Within PBE0-D3(BJ), the gas-phase reaction RuCp2 + HF → RuCpF + CpH (remark: not checked against measurements) is found to have a reaction enthalpy at 298 K of 257.0 kJ/mol and a reaction entropy ΔS<sub>r</sub> (298 K, 1 bar) of 70 J/(mol K).

NaCl-type ZnO with 4.17% Li and 4.17% Ga substitution on the cation sublattice (cell and ions relaxed to zero stress, single Zn<sub>44</sub>Li<sub>2</sub>Ga<sub>2</sub>O<sub>48</sub> SQS cell) was studied in LDA (remark: not checked against measurements), where its lattice constant a equals 4.205 Å.

Zn on Sc's site in ScAl7N8 (Cm) (an ordered alloy, with the pure elements as reservoirs) was studied in r²SCAN with HSE06 band edges (remark: not checked against measurements), where its defect formation energy with E<sub>F</sub> halfway between the VBM and CBM equals 3.33 eV and its energetically most favorable charge state, Fermi level halfway between VBM and CBM equals -1 e.

V_Ge near the fully strained Si<sub>0.5</sub>Ge<sub>0.5</sub>/Si(001) heterointerface (Si<sub>0.5</sub>Ge<sub>0.5</sub> side of interface 1, d = 0.7 Å, NN = 1 Ge + 3 Si) was studied in HSE06 (remark: one site in one model; this method missed its lab check), where its A<sub>iso</sub>(29Si) of the atom with the highest spin population, q = -1 equals -406.6 MHz.

the transition state (TS) of CH<sub>3</sub>CH<sub>2</sub>OH(g) + cyclo[CH<sub>2</sub>SiH<sub>2</sub>CH<sub>2</sub>SiH<sub>2</sub>](g) → CH<sub>3</sub>CH<sub>2</sub>OSiH<sub>2</sub>CH<sub>2</sub>SiH<sub>2</sub>CH<sub>3</sub>(g) (singlet path; second reactant: a molecular model of a carbosilane ring of two Si; surface modeled: a low-k organosilicate) was studied in ωB97X-D3(BJ), where its breaking hydrogen–oxygen bond distance equals 1.06 Å, its MBO of the breaking H–O bond equals 0.66, its breaking silicon–carbon bond distance equals 2.27 Å, its MBO of the breaking Si–C bond equals 0.62, its H-C distance (forming bond) equals 1.65 Å and its Mayer bond order of the forming H-C bond equals 0.27.

The reaction InCl* + F* + HCl(g) → InCl2* + HF(g) at a top In atom (originally bonded to 6 F) on (01-12) InF<sub>3</sub> (1.17 nm² slab cell) was studied in HSE06-D3(BJ)//r²SCAN+rVV10 (remark: not checked against measurements; a state may be metastable), where its ΔE<sub>rxn</sub> for the ligand-uptake step equals -0.09 eV.

the third transition state in the aqueous cleavage of the Si-O bond of Si(OSiH3)(OH)F-OSiH3 (a cluster model of SiO2) by water (3 further explicit waters, in pure water, associative path; at this point: Si-O breaks) was studied in B3LYP-D4/C-PCM, where its length of the Si–O bond to the leaving group equals 2.278 Å and its magnitude of the imaginary wavenumber equals 140 cm⁻¹.

C<sub>6</sub>H<sub>6</sub> adlayer on Si-terminated Mo<sub>5</sub>Si<sub>3</sub>(110) (slab cell with a surface area of 1.68 nm²) was studied in r²SCAN+rVV10//rev-vdW-DF2 (remark: not checked against measurements), where its E<sub>ads</sub> per adsorbate at 0.6 nm⁻² (average, negative = bound) equals -0.54 eV, its E<sub>ads</sub> per adsorbate at 1.2 nm⁻² (average, negative = bound) equals -0.55 eV, its E<sub>ads</sub> per adsorbate at 1.8 nm⁻² (average, negative = bound) equals -0.56 eV, its E<sub>ads</sub> per adsorbate at 2.4 nm⁻² (average, negative = bound) equals -0.57 eV, its E<sub>ads</sub> per adsorbate at 3.0 nm⁻² (average, negative = bound) equals -0.60 eV and its E<sub>ads</sub> per adsorbate at 3.6 nm⁻² (average, negative = bound) equals -0.57 eV.